[r²SCAN] 4H-SiC, Sb–vacancy pair moving on the Si sublattice, path: the lowest for long-range travel within one plane, charge +1 (remark: a rival form or path lies close; the supercell may bias an open shell's anisotropy; not checked against measurements): migration barrier at a hydrostatic volume change of -1.5% = 6.164 eV, migration barrier at a hydrostatic volume change of +1.5% = 5.683 eV, migration barrier at -2% biaxial strain in the (001) plane = 6.611 eV, migration barrier at +2% biaxial strain in the (001) plane = 5.281 eV, migration barrier at -1% strain under uniaxial stress along [100] in the most favourable orientation = 6.075 eV, migration barrier at +1% strain under uniaxial stress along [100] in the most favourable orientation = 5.835 eV
[r²SCAN] monoclinic ZrO2, diffusion of interstitial Ga, path: the lowest for long-range travel within one plane, charge +3 (remark: a rival form or path lies close; not checked against measurements): migration barrier at a hydrostatic volume change of -1.5% = 2.339 eV, migration barrier at a hydrostatic volume change of +1.5% = 2.227 eV, migration barrier at -2% biaxial strain in the (001) plane = 2.446 eV, migration barrier at +2% biaxial strain in the (001) plane = 2.071 eV, migration barrier at -1% strain under uniaxial stress along [100] = 2.236 eV, migration barrier at +1% strain under uniaxial stress along [100] = 2.337 eV
[r²SCAN] corundum (Al2O3), diffusion of interstitial Br, path: the lowest for long-range travel, charge -1 (remark: not checked against measurements): migration barrier at a hydrostatic volume change of -1.5% = 1.547 eV, migration barrier at a hydrostatic volume change of +1.5% = 1.666 eV, migration barrier at -2% biaxial strain in the (001) plane = 1.516 eV, migration barrier at +2% biaxial strain in the (001) plane = 1.675 eV, migration barrier at -1% strain under uniaxial stress along [100] in the most favourable orientation = 1.640 eV, migration barrier at +1% strain under uniaxial stress along [100] in the most favourable orientation = 1.645 eV
[r²SCAN] monoclinic HfO2, diffusion of interstitial Ta, path: the lowest for long-range travel along one line, charge +2 (remark: a rival form or path lies close; the supercell may bias an open shell's anisotropy; not checked against measurements): migration barrier at a hydrostatic volume change of -1.5% = 2.777 eV, migration barrier at a hydrostatic volume change of +1.5% = 2.749 eV, migration barrier at -2% biaxial strain in the (001) plane = 2.979 eV, migration barrier at +2% biaxial strain in the (001) plane = 2.475 eV, migration barrier at -1% strain under uniaxial stress along [100] = 2.737 eV, migration barrier at +1% strain under uniaxial stress along [100] = 2.771 eV